Computed values

| Crystal | Space group | System | Method | Heat of formation [eV per atom] |
|---|---|---|---|---|
| Rh6CoNi | P4/mmm, tetragonal | periodic 1/1 multilayer | MACE-MPA-0 (machine-learned potential) | 0.05 |